First-principles data

Task: estimate the rev-vdW-DF2 result for adsorbed MoI on Mo(110) with preadsorbed O at 6.2 atoms/nm² (supercell area of 1.12 nm²).
Answer: shortest Mo(adsorbate)–Mo(surface) bond length 2.37 Å, minimum adsorbate–surface I–Mo distance 2.96 Å and molybdenum–iodine bond length in the adsorbate 2.93 Å

Q: What does ωB97M-V/SMD//B3LYP-D4 give for Ge–H bond cleavage in the germanium cluster model GeH2(GeH3)-H by OH⁻ in aqueous solution (3 added explicit waters, c(etchant) = 1 mol/L, direct no-adduct path instead of the lowest path located) (remark: this method missed its lab check; ωB97M-V's barriers for Ge and SiGe are far above those from measured etch rates)?
A: The maximum Gibbs energy rise from the reactants or any minimum to a later transition state at 25 °C is 136.1 kJ mol⁻¹.

Q: What does LC-ωPBE-D3(BJ)/SMD//B3LYP-D4 give for the aqueous cleavage of the Si-N bond of Si(NHSiH3)3-NH2 (a cluster model of silicon nitride) by NH2O⁻ (3 further explicit waters, etchant at 1 mol/L, associative path) (remark: this method missed its lab check)?
A: The relative Gibbs energy of intermediate 3 (adduct, 25 °C, separated reactants = 0) is 40.5 kJ mol⁻¹, the TS4 Gibbs energy ΔG referenced to the separate reactants at 25 °C (Si–N bond rupture) is 44.9 kJ mol⁻¹ and the G_rel of the product complex (25 °C, reference: infinitely separated reactants) is -25.2 kJ mol⁻¹.

Task: estimate the transition-state theory on HSE06-D3(BJ)//r2SCAN+rVV10 with a ωB97M-V cluster correction result for the reaction O-H* + (O)2MoCl3* → (O)3MoCl2* + HCl (later ligand exchange; following O-H* + MoCl5 → O-MoCl4* + HCl and then O-H* + O-MoCl4* → (O)2MoCl3* + HCl; the grafted Mo is bonded to two O of the surface) on amorphous SiO2 with 4.1 OH/nm² (1.45 nm² supercell) (remark: r2SCAN+rVV10 missed its lab check on barriers; one patch of a glass that a learned potential made; the products lie above the transition state).
Answer: log10 of the rate coefficient for crossing the barrier, in s⁻¹, at 100 °C -0.6, log10 of the rate coefficient for crossing the barrier, in s⁻¹, at 200 °C 2.0, log10 of the rate coefficient for crossing the barrier, in s⁻¹, at 300 °C 3.6 and log10 of the rate coefficient for crossing the barrier, in s⁻¹, at 400 °C 4.8

Task: estimate the r2SCAN ΔSCF on r2SCAN+rVV10 geometries result for a Cl atom (bonded to Hf, and to 2 Co of the surface; one of 2 alike) of intact adsorbed HfCl4 on adsorbate-free Co(0001) (coverage 1.19 × 10¹⁴ cm⁻²) (remark: its lab check passed, but had no case like this).
Answer: binding energy of the Cl 2p3/2 photoemission line (zero at the Fermi level, calibrated using one measured line) 198.93 eV

Task: estimate the r2SCAN result for dysprosium-doped Hf0.5Zr0.5O2, monoclinic P21/c polymorph, 18.8% cation-site substitution, 4.69% of O sites vacant as compensation (zero stress, one Hf13Zr13Dy6O61 special quasirandom structure (SQS)) (remark: not checked against measurements).
Answer: mean electronic dielectric constant 4.50

Q: What does HSE06 give for Al on Hf's site next to N on O's site in monoclinic HfO2 in P21/c (charge -1, spin 1/2, on the O site with 3 Hf at a mean 2.08 Å, about C1 symmetry, nucleus: O with 3 Hf at 2.04 to 2.14 Å, 2.81 Å from the atom with the most spin) (remark: this charge is never the stable one)?
A: The ¹⁷O isotropic hyperfine coupling constant is -11.3 MHz, the anisotropic ¹⁷O hyperfine coupling constant b (A∥ = a + 2b) is -4.93 MHz, the nuclear quadrupole coupling constant of ¹⁷O is 0.92 MHz, the η is 0.54, the atomic spin population (Voronoi partitioning) is 0.029 electrons and the s contribution to the site's PAW-sphere spin magnetisation is 0.002 electrons.

Q: What does r2SCAN give for P on O's site in MgO in Fm-3m (net spin 1 μB at charge +4 and 0 μB at charge +3) (remark: it has rearranged away from the named sites; one charge is never the lowest (negative U); an unsure charge correction; such barriers missed their lab check, and real ones can be far lower)?
A: The classical hole capture barrier at charge +3 from the configuration coordinate diagram is 0.10 eV and the Eb (Marcus), hole capture, q = +3 is 0.10 eV.